Calculated properties

Within HSE03+SOC, the (010) surface of Cd4ZnS4Se (Imm2) (8.1 Å film) is found to have a calculated energy band gap of 2.3 eV. Within PBEsol, the (11-20) facet of LaAgPb (P6_3mc, no. 186) (9.7 Å thick layer) is found to have a near-Fermi-level density of states (DOS, window half-width ≈ 0.2 eV) of 0.347 states/eV per atom. The (100) facet of MgCu2Zn4 (I4/mmm, no. 139) (9.5 Å thick layer) was studied in HSE06, where its calculated energy band gap equals 0.0 eV. A neutral Hf-on-Ti antisite (site 1 of 4) in HfZrTi4N6 (P3m1) (48-atom cell, from the pure elements) was studied in LDA (remark: doubtful: it includes the strain energy of another functional's geometry), where its E_f equals -0.3 eV. Within PBEsol, a neutral Pt vacancy in Rb2PtH4 (P42/mnm) (56-atom cell) is found to have a calculated widest gap in the density of states around E_F of 2.249 eV and a calculated occupied-unoccupied gap of 2.249 eV. The (0001) surface of UPt3 (P63/mmc) (9.9 Å film) was studied in rVV10, where its vacuum work function equals 4.7 eV. The (110) facet of InAl5 (P4/mmm, no. 123) (10.4 Å thick layer) was studied in GAM, where its vacuum work function equals 4.1 eV. ZrIr2Zn (Fm-3m, no. 225) was studied in rev-vdW-DF2, where its near-Fermi-level density of states (DOS, window half-width ≈ 0.2 eV) equals 0.124 states/eV per atom.